First-principles data

When Li at the Mg position (LiMg) in ordered Mg0.5Zn0.5Se (space group P-4m2, #115) (chemically ordered alloy) is calculated with r2SCAN+rVV10, the no. of unpaired electrons for defect charge +1 is 0.0, the no. of unpaired electrons for defect charge 0 is 1 and the no. of unpaired electrons for defect charge -1 is 0.0.
We ran r²SCAN on Re at the Hf position (ReHf) in ordered Hf0.5Zr0.5O2 (space group Cmmm, #65) (remark: the spin is unsure) and found that its no. of unpaired electrons for defect charge +3 is 0.0, its no. of unpaired electrons for defect charge +2 is 1, its no. of unpaired electrons for defect charge +1 is 2, its no. of unpaired electrons for defect charge 0 is 3, its no. of unpaired electrons for defect charge -1 is 2 and its no. of unpaired electrons for defect charge -2 is 1.